Relaxed structures from a DFT study of an ordered alloy with Mg on 1 of 8 Ga sites in GaN (P63mc); wurtzite structure, neutral Ga7MgN8 cell of symmetry P3m1, in tension along [0001]

They can include metastable forms, forms that only their symmetry keeps from distorting, and reference structures, such as a clean host or a free molecule. Many lattices were held, and may come from another functional.

The crystal with its guest (Ga7MgN8), relaxed in r2SCAN with the lattice free:
{"group": "P3m1", "cell": {"a": 6.407, "c": 5.218}, "sites": [["Ga", "1a", 0, 0, 0.5016], ["Ga", "3d", 0.3355, 0.1677, 0.0013], ["Ga", "3d", 0.5002, 0.0003, 0.4971], ["Mg", "1b", "1/3", "2/3", 0.9997], ["N", "1a", 0, 0, 0.1244], ["N", "1b", "1/3", "2/3", 0.6057], ["N", "3d", 0.3326, 0.1663, 0.6252], ["N", "3d", 0.5066, 0.0132, 0.1273]]}

The crystal with its guest (Ga7MgN8, net moment 0.6 μB), relaxed in r2SCAN with the lattice free:
{"group": "P3m1", "cell": {"a": 6.405, "c": 5.223}, "sites": [["Ga", "1b", "1/3", "2/3", 0.4986], ["Ga", "3d", 0.166, 0.3319, 0.9994], ["Ga", "3d", 0.3329, 0.1664, 0.5024], ["Mg", "1c", "2/3", "1/3", 0.0008], ["N", "1b", "1/3", "2/3", 0.8756], ["N", "1c", "2/3", "1/3", 0.3942], ["N", "3d", 0.1671, 0.3342, 0.3749], ["N", "3d", 0.3194, 0.1597, 0.8723]]}

The crystal with its guest (Ga7MgN8), relaxed in r2SCAN with its tensile strain held at 1% and its other strains free:
{"group": "P3m1", "cell": {"a": 6.392, "c": 5.27}, "sites": [["Ga", "1a", 0, 0, 0.5009], ["Ga", "3d", 0.3354, 0.1677, 0.0003], ["Ga", "3d", 0.5002, 0.0004, 0.496], ["Mg", "1b", "1/3", "2/3", 0.9972], ["N", "1a", 0, 0, 0.1256], ["N", "1b", "1/3", "2/3", 0.6064], ["N", "3d", 0.3326, 0.1663, 0.6263], ["N", "3d", 0.5066, 0.0132, 0.1287]]}

The crystal with its guest (Ga7MgN8), relaxed in r2SCAN with its tensile strain held at 2.5% and its other strains free:
{"group": "P3m1", "cell": {"a": 6.371, "c": 5.349}, "sites": [["Ga", "1c", "2/3", "1/3", 0.4995], ["Ga", "3d", 0.0018, 0.5009, 0.0007], ["Ga", "3d", 0.1669, 0.3338, 0.5058], ["Mg", "1a", 0, 0, 0.0062], ["N", "1a", 0, 0, 0.3931], ["N", "1c", "2/3", "1/3", 0.8724], ["N", "3d", 0.1733, 0.3465, 0.8696], ["N", "3d", 0.5002, 0.0004, 0.3721]]}

The crystal with its guest (Ga7MgN8), relaxed in r2SCAN with its tensile strain held at 5% and its other strains free:
{"group": "P3m1", "cell": {"a": 6.342, "c": 5.479}, "sites": [["Ga", "1a", 0, 0, 0.4992], ["Ga", "3d", 0.3353, 0.1676, 0.998], ["Ga", "3d", 0.5004, 0.0008, 0.4924], ["Mg", "1b", "1/3", "2/3", 0.989], ["N", "1a", 0, 0, 0.1287], ["N", "1b", "1/3", "2/3", 0.6073], ["N", "3d", 0.333, 0.1665, 0.6297], ["N", "3d", 0.5064, 0.0128, 0.1331]]}

The crystal with its guest (Ga7MgN8), relaxed in r2SCAN with its tensile strain held at 7.5% and its other strains free:
{"group": "P3m1", "cell": {"a": 6.321, "c": 5.61}, "sites": [["Ga", "1a", 0, 0, 0.5005], ["Ga", "3d", 0.3353, 0.1676, 0.998], ["Ga", "3d", 0.5005, 0.001, 0.4909], ["Mg", "1b", "1/3", "2/3", 0.9849], ["N", "1a", 0, 0, 0.1302], ["N", "1b", "1/3", "2/3", 0.6062], ["N", "3d", 0.3334, 0.1667, 0.6306], ["N", "3d", 0.5061, 0.0122, 0.1345]]}

The crystal with its guest (Ga7MgN8), relaxed in r2SCAN with its tensile strain held at 10% and its other strains free:
{"group": "P3m1", "cell": {"a": 6.304, "c": 5.74}, "sites": [["Ga", "1b", "1/3", "2/3", 0.5028], ["Ga", "3d", 0.1657, 0.3314, 0.9992], ["Ga", "3d", 0.3323, 0.1661, 0.4896], ["Mg", "1c", "2/3", "1/3", 0.9816], ["N", "1b", "1/3", "2/3", 0.13], ["N", "1c", "2/3", "1/3", 0.6049], ["N", "3d", 0.1663, 0.3327, 0.6307], ["N", "3d", 0.3219, 0.1609, 0.1354]]}

The crystal with its guest (Ga7MgN8), relaxed in r2SCAN with its tensile strain held at 12.5% and its other strains free:
{"group": "P3m1", "cell": {"a": 6.296, "c": 5.87}, "sites": [["Ga", "1a", 0, 0, 0.5076], ["Ga", "3d", 0.0011, 0.5006, 0.4892], ["Ga", "3d", 0.1677, 0.3355, 0.002], ["Mg", "1c", "2/3", "1/3", 0.9793], ["N", "1a", 0, 0, 0.1275], ["N", "1c", "2/3", "1/3", 0.6029], ["N", "3d", 0.0105, 0.5053, 0.1358], ["N", "3d", 0.1674, 0.3348, 0.6286]]}

The crystal with its guest (Ga7MgN8), relaxed in r2SCAN with its tensile strain held at 15% and its other strains free:
{"group": "P3m1", "cell": {"a": 6.3, "c": 6.001}, "sites": [["Ga", "1a", 0, 0, 0.4782], ["Ga", "3d", 0.3359, 0.1679, 0.9891], ["Ga", "3d", 0.5005, 0.001, 0.512], ["Mg", "1b", "1/3", "2/3", 0.0237], ["N", "1a", 0, 0, 0.8814], ["N", "1b", "1/3", "2/3", 0.4008], ["N", "3d", 0.3369, 0.1684, 0.3775], ["N", "3d", 0.5043, 0.0085, 0.8653]]}

The crystal with its guest (Ga7MgN8), relaxed in r2SCAN with its tensile strain held at 13.65% and its other strains free:
{"group": "P3m1", "cell": {"a": 6.295, "c": 5.93}, "sites": [["Ga", "1a", 0, 0, 0.5146], ["Ga", "3d", 0.3356, 0.1678, 0.0055], ["Ga", "3d", 0.5005, 0.001, 0.4884], ["Mg", "1b", "1/3", "2/3", 0.9773], ["N", "1a", 0, 0, 0.1228], ["N", "1b", "1/3", "2/3", 0.6017], ["N", "3d", 0.3358, 0.1679, 0.6265], ["N", "3d", 0.5049, 0.0098, 0.1355]]}

The crystal with its guest (Ga7MgN8), relaxed in PBEsol with the lattice free:
{"group": "P3m1", "cell": {"a": 6.403, "c": 5.22}, "sites": [["Ga", "1b", "1/3", "2/3", 0.5015], ["Ga", "3d", 0.1657, 0.3315, 0.0011], ["Ga", "3d", 0.3327, 0.1664, 0.4971], ["Mg", "1c", "2/3", "1/3", 0.9993], ["N", "1b", "1/3", "2/3", 0.1246], ["N", "1c", "2/3", "1/3", 0.6051], ["N", "3d", 0.1671, 0.3341, 0.6253], ["N", "3d", 0.3195, 0.1598, 0.1276]]}

The crystal with its guest (Ga7MgN8), relaxed in PBEsol with its tensile strain held at 1% and its other strains free:
{"group": "P3m1", "cell": {"a": 6.388, "c": 5.272}, "sites": [["Ga", "1c", "2/3", "1/3", 0.4993], ["Ga", "3d", 0.0017, 0.5009, 0.9999], ["Ga", "3d", 0.167, 0.334, 0.504], ["Mg", "1a", 0, 0, 0.0032], ["N", "1a", 0, 0, 0.3942], ["N", "1c", "2/3", "1/3", 0.8742], ["N", "3d", 0.1736, 0.3472, 0.8709], ["N", "3d", 0.5004, 0.0007, 0.3735]]}

The crystal with its guest (Ga7MgN8), relaxed in PBEsol with its tensile strain held at 2.5% and its other strains free:
{"group": "P3m1", "cell": {"a": 6.366, "c": 5.351}, "sites": [["Ga", "1a", 0, 0, 0.4998], ["Ga", "3d", 0.3349, 0.1675, 0.9988], ["Ga", "3d", 0.5004, 0.0008, 0.4944], ["Mg", "1b", "1/3", "2/3", 0.9933], ["N", "1a", 0, 0, 0.1274], ["N", "1b", "1/3", "2/3", 0.6064], ["N", "3d", 0.3327, 0.1664, 0.6281], ["N", "3d", 0.5069, 0.0138, 0.131]]}

The crystal with its guest (Ga7MgN8), relaxed in PBEsol with its tensile strain held at 5% and its other strains free:
{"group": "P3m1", "cell": {"a": 6.336, "c": 5.481}, "sites": [["Ga", "1a", 0, 0, 0.499], ["Ga", "3d", 0.3349, 0.1675, 0.9974], ["Ga", "3d", 0.5005, 0.0011, 0.4923], ["Mg", "1b", "1/3", "2/3", 0.9881], ["N", "1a", 0, 0, 0.1296], ["N", "1b", "1/3", "2/3", 0.6066], ["N", "3d", 0.3329, 0.1665, 0.6302], ["N", "3d", 0.5068, 0.0135, 0.1336]]}

The crystal with its guest (Ga7MgN8), relaxed in PBEsol with its tensile strain held at 7.5% and its other strains free:
{"group": "P3m1", "cell": {"a": 6.314, "c": 5.612}, "sites": [["Ga", "1a", 0, 0, 0.4996], ["Ga", "3d", 0.3351, 0.1675, 0.9975], ["Ga", "3d", 0.5006, 0.0013, 0.4907], ["Mg", "1b", "1/3", "2/3", 0.9839], ["N", "1a", 0, 0, 0.1304], ["N", "1b", "1/3", "2/3", 0.6057], ["N", "3d", 0.3333, 0.1666, 0.6313], ["N", "3d", 0.5063, 0.0127, 0.1353]]}

The crystal with its guest (Ga7MgN8), relaxed in PBEsol with its tensile strain held at 10% and its other strains free:
{"group": "P3m1", "cell": {"a": 6.299, "c": 5.742}, "sites": [["Ga", "1a", 0, 0, 0.498], ["Ga", "3d", 0.3351, 0.1675, 0.0015], ["Ga", "3d", 0.5007, 0.0014, 0.5106], ["Mg", "1b", "1/3", "2/3", 0.0193], ["N", "1a", 0, 0, 0.8692], ["N", "1b", "1/3", "2/3", 0.3956], ["N", "3d", 0.334, 0.167, 0.3687], ["N", "3d", 0.506, 0.012, 0.8638]]}

The crystal with its guest (Ga7MgN8), relaxed in PBEsol with its tensile strain held at 12.5% and its other strains free:
{"group": "P3m1", "cell": {"a": 6.289, "c": 5.873}, "sites": [["Ga", "1a", 0, 0, 0.5064], ["Ga", "3d", 0.3352, 0.1676, 0.0012], ["Ga", "3d", 0.5007, 0.0015, 0.4888], ["Mg", "1b", "1/3", "2/3", 0.9778], ["N", "1a", 0, 0, 0.1287], ["N", "1b", "1/3", "2/3", 0.6024], ["N", "3d", 0.3348, 0.1674, 0.6298], ["N", "3d", 0.5055, 0.011, 0.1365]]}

The crystal with its guest (Ga7MgN8), relaxed in PBEsol with its tensile strain held at 15% and its other strains free:
{"group": "P3m1", "cell": {"a": 6.291, "c": 6.003}, "sites": [["Ga", "1a", 0, 0, 0.5179], ["Ga", "3d", 0.3357, 0.1678, 0.0082], ["Ga", "3d", 0.5006, 0.0013, 0.4883], ["Mg", "1b", "1/3", "2/3", 0.9749], ["N", "1a", 0, 0, 0.1209], ["N", "1b", "1/3", "2/3", 0.5996], ["N", "3d", 0.3366, 0.1683, 0.6244], ["N", "3d", 0.5046, 0.0091, 0.1359]]}

The crystal with its guest (Ga7MgN8), relaxed in PBEsol with its tensile strain held at 16.25% and its other strains free:
{"group": "P3m1", "cell": {"a": 6.312, "c": 6.068}, "sites": [["Ga", "1a", 0, 0, 0.6475], ["Ga", "3d", 0.3493, 0.1747, 0.0056], ["Ga", "3d", 0.5009, 0.0018, 0.4841], ["Mg", "1b", "1/3", "2/3", 0.9816], ["N", "1a", 0, 0, 0.9903], ["N", "1b", "1/3", "2/3", 0.5977], ["N", "3d", 0.3506, 0.1753, 0.6264], ["N", "3d", 0.5038, 0.0077, 0.1395]]}

The crystal with its guest (Ga7MgN8), relaxed in PBEsol with its tensile strain held at 15.62% and its other strains free:
{"group": "P3m1", "cell": {"a": 6.293, "c": 6.035}, "sites": [["Ga", "1b", "1/3", "2/3", 0.5242], ["Ga", "3d", 0.1654, 0.3307, 0.0114], ["Ga", "3d", 0.3323, 0.1661, 0.4875], ["Mg", "1c", "2/3", "1/3", 0.9735], ["N", "1b", "1/3", "2/3", 0.1169], ["N", "1c", "2/3", "1/3", 0.599], ["N", "3d", 0.1646, 0.3291, 0.622], ["N", "3d", 0.325, 0.1625, 0.1359]]}

The crystal with its guest (Ga7MgN8), relaxed in PBEsol with its tensile strain held at 14% and its other strains free:
{"group": "P3m1", "cell": {"a": 6.288, "c": 5.951}, "sites": [["Ga", "1c", "2/3", "1/3", 0.4857], ["Ga", "3d", 0.0022, 0.5011, 0.9949], ["Ga", "3d", 0.1673, 0.3346, 0.5119], ["Mg", "1a", 0, 0, 0.0246], ["N", "1a", 0, 0, 0.3989], ["N", "1c", "2/3", "1/3", 0.8767], ["N", "3d", 0.0027, 0.5014, 0.373], ["N", "3d", 0.1716, 0.3432, 0.8637]]}

The crystal with its guest (Ga7MgN8), relaxed in RPBE with the lattice free:
{"group": "P3m1", "cell": {"a": 6.524, "c": 5.314}, "sites": [["Ga", "1a", 0, 0, 0.5022], ["Ga", "3d", 0.3357, 0.1679, 0.0017], ["Ga", "3d", 0.5002, 0.0003, 0.4967], ["Mg", "1b", "1/3", "2/3", 0.999], ["N", "1a", 0, 0, 0.1247], ["N", "1b", "1/3", "2/3", 0.6056], ["N", "3d", 0.3327, 0.1663, 0.6253], ["N", "3d", 0.5064, 0.0128, 0.1271]]}

The crystal with its guest (Ga7MgN8), relaxed in RPBE with its tensile strain held at 1% and its other strains free:
{"group": "P3m1", "cell": {"a": 6.509, "c": 5.367}, "sites": [["Ga", "1b", "1/3", "2/3", 0.5016], ["Ga", "3d", 0.1655, 0.3311, 0.0008], ["Ga", "3d", 0.3329, 0.1665, 0.4957], ["Mg", "1c", "2/3", "1/3", 0.9965], ["N", "1b", "1/3", "2/3", 0.1258], ["N", "1c", "2/3", "1/3", 0.6061], ["N", "3d", 0.167, 0.3339, 0.6264], ["N", "3d", 0.3206, 0.1603, 0.1284]]}

The crystal with its guest (Ga7MgN8), relaxed in RPBE with its tensile strain held at 2.5% and its other strains free:
{"group": "P3m1", "cell": {"a": 6.49, "c": 5.447}, "sites": [["Ga", "1a", 0, 0, 0.4991], ["Ga", "3d", 0.3354, 0.1677, 0.0003], ["Ga", "3d", 0.5002, 0.0004, 0.5057], ["Mg", "1b", "1/3", "2/3", 0.0066], ["N", "1a", 0, 0, 0.8727], ["N", "1b", "1/3", "2/3", 0.3932], ["N", "3d", 0.3329, 0.1664, 0.3722], ["N", "3d", 0.5064, 0.0128, 0.8699]]}

The crystal with its guest (Ga7MgN8), relaxed in RPBE with its tensile strain held at 5% and its other strains free:
{"group": "P3m1", "cell": {"a": 6.463, "c": 5.58}, "sites": [["Ga", "1a", 0, 0, 0.5009], ["Ga", "3d", 0.3352, 0.1676, 0.9988], ["Ga", "3d", 0.5003, 0.0006, 0.4923], ["Mg", "1b", "1/3", "2/3", 0.9886], ["N", "1a", 0, 0, 0.129], ["N", "1b", "1/3", "2/3", 0.607], ["N", "3d", 0.3332, 0.1666, 0.6293], ["N", "3d", 0.5062, 0.0124, 0.1324]]}

The crystal with its guest (Ga7MgN8), relaxed in RPBE with its tensile strain held at 7.5% and its other strains free:
{"group": "P3m1", "cell": {"a": 6.443, "c": 5.713}, "sites": [["Ga", "1a", 0, 0, 0.5024], ["Ga", "3d", 0.0007, 0.5003, 0.491], ["Ga", "3d", 0.1676, 0.3352, 0.9994], ["Mg", "1c", "2/3", "1/3", 0.9849], ["N", "1a", 0, 0, 0.1292], ["N", "1c", "2/3", "1/3", 0.6063], ["N", "3d", 0.0118, 0.5059, 0.1336], ["N", "3d", 0.1668, 0.3337, 0.6298]]}

The crystal with its guest (Ga7MgN8), relaxed in RPBE with its tensile strain held at 10% and its other strains free:
{"group": "P3m1", "cell": {"a": 6.431, "c": 5.845}, "sites": [["Ga", "1a", 0, 0, 0.5053], ["Ga", "3d", 0.0008, 0.5004, 0.4903], ["Ga", "3d", 0.1676, 0.3353, 0.0011], ["Mg", "1c", "2/3", "1/3", 0.982], ["N", "1a", 0, 0, 0.128], ["N", "1c", "2/3", "1/3", 0.6048], ["N", "3d", 0.0109, 0.5055, 0.1341], ["N", "3d", 0.1671, 0.3343, 0.629]]}

The crystal with its guest (Ga7MgN8), relaxed in RPBE with its tensile strain held at 15% and its other strains free:
{"group": "P3m1", "cell": {"a": 6.446, "c": 6.111}, "sites": [["Ga", "1c", "2/3", "1/3", 0.3537], ["Ga", "3d", 0.0159, 0.5079, 0.9931], ["Ga", "3d", 0.1674, 0.3347, 0.5147], ["Mg", "1a", 0, 0, 0.014], ["N", "1a", 0, 0, 0.4013], ["N", "1c", "2/3", "1/3", 0.0077], ["N", "3d", 0.0157, 0.5079, 0.3762], ["N", "3d", 0.1703, 0.3406, 0.8625]]}

The crystal with its guest (Ga7MgN8), relaxed in RPBE with its tensile strain held at 13.75% and its other strains free:
{"group": "P3m1", "cell": {"a": 6.427, "c": 6.045}, "sites": [["Ga", "1a", 0, 0, 0.5212], ["Ga", "3d", 0.0006, 0.5003, 0.4896], ["Ga", "3d", 0.1678, 0.3357, 0.0104], ["Mg", "1c", "2/3", "1/3", 0.977], ["N", "1a", 0, 0, 0.1178], ["N", "1c", "2/3", "1/3", 0.6014], ["N", "3d", 0.0087, 0.5043, 0.1335], ["N", "3d", 0.1682, 0.3365, 0.622]]}

The crystal with its guest (Ga7MgN8), relaxed in RPBE with its tensile strain held at 12.5% and its other strains free:
{"group": "P3m1", "cell": {"a": 6.425, "c": 5.978}, "sites": [["Ga", "1a", 0, 0, 0.5154], ["Ga", "3d", 0.0007, 0.5004, 0.4897], ["Ga", "3d", 0.1678, 0.3355, 0.006], ["Mg", "1c", "2/3", "1/3", 0.9785], ["N", "1a", 0, 0, 0.1217], ["N", "1c", "2/3", "1/3", 0.6027], ["N", "3d", 0.0097, 0.5049, 0.1341], ["N", "3d", 0.1679, 0.3357, 0.6255]]}
